Simulation summary

YZrFe8B2 (yttrium zirconium iron boride) (P6/mmm); r2SCAN; plasma frequency: 3.47 eV; rms Fermi velocity: 3.34 ×10⁵ m/s; resistivity times mean free path: 15.6 ×10⁻¹⁶ Ω m²; lowest plasma frequency: 3.06 eV; highest plasma frequency: 4.17 eV; resistivity times mean free path along best axis: 13.7 ×10⁻¹⁶ Ω m²
MnCrN2 (manganese chromium nitride) (I-42d); r2SCAN; plasma frequency: 1.48 eV; rms Fermi velocity: 2.59 ×10⁵ m/s; resistivity times mean free path: 61.0 ×10⁻¹⁶ Ω m²; lowest plasma frequency: 1.39 eV; highest plasma frequency: 1.52 eV; resistivity times mean free path along best axis: 57.9 ×10⁻¹⁶ Ω m²